Li2HfO3 (lithium metahafnate) (C2/m, no. 12) (+3% (001) biaxial strain) was studied in DFT (LDA), where its longest distance from O to its first shell of neighbours equals 2.165 Å and its strain normal to the (001) plane equals -0.971 %. CaGe2O5 (P-1) was studied in DFT (PBE), where its longest distance from O to its first shell of neighbours equals 1.987 Å. Within DFT (r2SCAN), In2GeSiO7 (Cm, no. 8) (+3% (001) biaxial strain) is found to have a longest distance from O to its first shell of neighbours of 1.755 Å and a strain normal to the (001) plane of -3.190 %. PbSnO2 (Cmc2_1, no. 36) (under an applied pressure of 4.5 GPa) was studied in rVV10, where its longest distance from O to its first shell of neighbours equals 2.502 Å and its change in volume equals -9.124 %. alpha-divanadium pentoxide (Pmmn, no. 59) (+3% (100) biaxial strain) was studied in DFT (r2SCAN), where its longest distance from O to its first shell of neighbours equals 2.103 Å and its strain normal to the (100) plane equals -1.926 %. TiGeSi2N4O2 (P1, no. 1) (uniaxially strained by +2.4% along [010]) was studied in DFT (PBEsol), where its longest distance from O to its first shell of neighbours equals 1.805 Å and its mean transverse strain equals -0.742 %. Nb3WO8 (C2/m, no. 12) (-2.25% (001) biaxial strain) was studied in DFT (r2SCAN), where its longest distance from O to its first shell of neighbours equals 2.084 Å and its strain normal to the (001) plane equals 2.511 %. Within DFT (PBE), TaNbO5 (P2/m, no. 10) (+1.5% (001) biaxial strain) is found to have a longest distance from O to its first shell of neighbours of 1.944 Å and a strain normal to the (001) plane of -0.590 %. Mg2Zn5O7 (Cm, no. 8) (-1.2% (001) biaxial strain) was studied in DFT (PBEsol), where its longest distance from O to its first shell of neighbours equals 1.978 Å and its strain normal to the (001) plane equals 1.137 %. PbPdO2 (lead palladium oxide) (Imma, no. 74) (uniaxially strained by -0.75% along [001]) was studied in DFT (PBE), where its longest distance from O to its first shell of neighbours equals 2.060 Å and its mean transverse strain equals 0.245 %. Sr2HfZrO6 (Pmm2) (at 3 GPa) was studied in DFT (PBEsol), where its longest distance from O to its first shell of neighbours equals 2.111 Å and its change in volume equals -1.802 %. Within DFT (PBE), Cd2SeSO8 (Pm, no. 6) (-1% (001) biaxial strain) is found to have a longest distance from O to its first shell of neighbours of 1.691 Å and a strain normal to the (001) plane of 1.027 %.